Computed values

According to r²SCAN+rVV10, C6H4O4N2 (#2) has a shear modulus of 14 GPa and a modulus of elasticity in tension of 35 GPa. According to DFT (r2SCAN), the Pd3Te8(10-11) surface (#148) has an E_surf of 0.31 J m⁻².